DFT results

[HISS] N on O's site in amorphous In-Ga-Zn oxide (In:Ga:Zn = 1:2:1), at an O site originally bonded to Ga at 1.82 Å, Ga at 1.85 Å, Ga at 2.09 Å (remark: a learned potential made the glass; not checked against measurements, and a related check on crystals missed; a single hole may be bound too weakly; one site in one model; includes a lasting rearrangement of the glass): effective two-electron correlation energy (U_eff) = -0.44 eV
[B2GP-PLYP-D3(BJ)//ωB97X-D3(BJ)] gaseous InCp, name: (cyclopentadienyl)indium (remark: not checked against measurements): vertical ionization energy = 8.47 eV, IE_ad = 7.79 eV
[r2SCAN+rVV10] a free-standing (110) film of 10 cation layers cut from zinc blende (F-43m) ZnO, indexed on a 4.5 × 4.5 × 4.5 Å cell, bare (remark: not checked against measurements; the k-mesh can miss a band edge): electron affinity from the bulk CBM, averaged over both surfaces = 5.12 eV
[r2SCAN+rVV10] SiMe3Cl adsorbed on GaN(0001), with OH on three in four of the top Ga atoms and H2O on the rest, coverage 0.95 per nm², intact (remark: the slab has an unscreened polarization field; the surface is metastable, as it has a lower form; at best metastable, as a reacted form is lower in r2SCAN+rVV10): deformation energy of the surface = 0.03 eV, ΔE_def of the adsorbate = 0.01 eV, adsorbate-surface interaction energy E_int at the adsorbed geometry = -0.49 eV, nonlocal vdW term of the adsorption energy = -0.27 eV
[DD-PBE0] interstitial O2 in an amorphous In–Ga–Zn oxide with atomic ratio In:Ga:Zn = 3:1:1, at a site beside a void where it rests at charge 0 as a triplet O2 molecule, with O bonded to no metal, and O bonded to no metal, Fermi level at the conduction band minimum, against O2 gas (remark: a learned potential made the glass; not checked against measurements, and a related check on crystals missed; without dispersion; one site in one model): E_f (q = 0) = 0.78 eV, E_f (q = -1) = 0.41 eV, E_f (q = -2) = 0.10 eV
[optB88-vdW//rev-vdW-DF2] the reaction H2* + Cl* → HCl* + H* on Si-terminated TiSi(210) (axes b < c < a) (remark: the same calculation in rev-vdW-DF2 missed its lab check): reaction barrier referenced to the separately adsorbed reactants = 1.46 eV
[HSE06 on r2SCAN geometries] underdense amorphous InGaZnO4 of density 5.53 g/cm³, Zn atom (bonded to 3 O; to 4 O without the defect; 2.74 Å from the defect) at interstitial H (charge -1; as a hydroxyl; nearest metals Ga at 2.4 Å, Ga at 2.5 Å, Zn at 2.5 Å, Zn at 2.7 Å and In at 2.9 Å) (remark: such values missed their lab check; a learned potential made the glass; metals trap two of the electrons, and in HSE06 such forms are almost never as stable as charge +1; includes a lasting rearrangement of the glass): ⁶⁷Zn quadrupolar coupling constant C_Q = 53.9 MHz
[transition-state theory with Eckart tunneling on ωB97M-V//ωB97X-D3(BJ)] the gas-phase protolysis TaCl5 + (CH3)3CNH2 → Ta((CH3)3CNH)Cl4 + HCl (remark: this method missed its lab check on rates): log10 rate constant (cm3 molecule-1 s-1, 100 °C, high-P limit) = -19.4, log10 rate constant (cm3 molecule-1 s-1, 200 °C, high-P limit) = -18.5, log10 rate constant (cm3 molecule-1 s-1, 300 °C, high-P limit) = -17.9, log10 rate constant (cm3 molecule-1 s-1, 400 °C, high-P limit) = -17.4